Calculated properties

Within DFT-HSE06, Mg2Ni3Si (R-3m) is found to have a calculated E_gap of 0.00 eV. Within DFT-r2SCAN, CrIr6Ru (P4/mmm) (remark: not the ground state) is found to have a calculated E_gap of 0.00 eV.